According to DFT (r2SCAN), a neutral vacant antimony site (site 1 of 2) in In5P2AsSb2 [Cm] (30-atom simulation cell, with respect to the elemental phases) (remark: doubtful) has a formation energy of 1.96 eV.
According to r²SCAN+rVV10, a neutral cadmium-on-lead antisite defect in CdPbPF [P4/nmm] (32-atom simulation cell, with respect to the elemental phases) has a formation energy of 0.70 eV.
According to DFT (PBEsol), a neutral vacant sulfur site (site 3 of 6) in ZnCd5S6 [P3m1] (48-atom simulation cell, with respect to the elemental phases) has a formation energy of 2.88 eV.
At the PET-MAD-S 1.6 (machine-learned potential) level, a neutral Nb-on-Ta antisite in TaNb3C4 [Pm-3m] (32-atom cell, from the pure elements) shows a formation energy of 0.14 eV.
At the optB88-vdW level, a neutral vacant sulfur site (site 3 of 6) in MoWS3Se [P3m1] (36-atom simulation cell, with respect to the elemental phases) (remark: doubtful: it includes the strain energy of another functional's geometry) shows a formation energy of 3.24 eV.
At the PET-OMat-S (machine-learned potential) level, a neutral nickel-on-aluminum antisite defect (next to 5 Al, 4 Ni and 4 Pt) in Al3NiPtIr [P4mm] (24-atom simulation cell, with respect to the elemental phases) shows a formation energy of 0.95 eV.
According to PET-OMAD-S (machine-learned potential), a neutral In vacancy in InAlNSb [R3m] (28-atom cell, from the pure elements) has a formation energy of 1.33 eV.
At the DFT (PBEsol) level, a neutral Pb vacancy in PbSnTe2 [P-1] (32-atom cell, from the pure elements) (remark: doubtful: it includes the strain energy of another functional's geometry) shows a formation energy of 1.56 eV.
According to r²SCAN+rVV10, a neutral Sn vacancy in SnSi4C5 [P3m1] (40-atom cell, from the pure elements) (remark: doubtful: it includes the strain energy of another functional's geometry) has a formation energy of 4.08 eV.
According to MACE-MPA-0+D3(BJ) (machine-learned potential), a neutral vacant oxygen site (next to 1 Ge and 2 Si) in SnGeSi2O8 [Cmmm] (24-atom simulation cell, with respect to the elemental phases) has a formation energy of 4.57 eV.
At the PET-OMAD-S (machine-learned potential) level, a neutral Al vacancy in MgLa6Al [P4/mmm] (32-atom cell, from the pure elements) shows a formation energy of 1.50 eV.
At the DFT-LDA level, a neutral silicon interstitial in β-NaFeO2-type magnesium silicon nitride (32-atom simulation cell, with respect to the elemental phases) (remark: doubtful: it includes the strain energy of another functional's geometry) shows a formation energy of 8.00 eV.
At the AM05 level, a neutral N vacancy (site 1 of 2) in beta-Si3N4 [P63/m] (42-atom cell, Si-rich) (remark: doubtful: it includes the strain energy of another functional's geometry) shows a formation energy of 3.59 eV.
According to DFT (PBEsol), a neutral H interstitial in HfZrO4 [Pc] (24-atom cell, from the pure elements) has a formation energy of 2.05 eV.
As measured, W (bcc, Im-3m) has a vacancy formation energy of 3.9 eV (monovacancy, quenching). According to spline MEAM (force field), a neutral single vacancy in body-centered cubic tungsten (32-atom simulation cell, with respect to the elemental phases) has a formation energy of 3.21 eV.
At the DFT (PBE) level, a neutral vacant nickel site in L12 Ni3Mn (Ni-rich limit, 32-atom supercell) shows a formation energy of 1.86 eV.